{"formula": "rhombohedral LaYGeSe", "sg": "R3m", "case": "(11-20) facet, film 8.4 angstroms in thickness", "xc": "HSE06 hybrid DFT", "VBM depth below vacuum [eV]": 3.57}